First-principles data

| compound | space group | functional | incompressibility [GPa] |
|---|---|---|---|
| Ni-Rh-Pd-Ga compound NiRhPdGa | F4̄3m, cubic | GGA-PBEsol | 211 |